Ba2MgPd (R3m, rhombohedral) | r2SCAN+rVV10 | volume 40.2 Å³ per atom
CuHg2GaSe4 (I-4, tetragonal) | r2SCAN+rVV10 | volume 25.0 Å³ per atom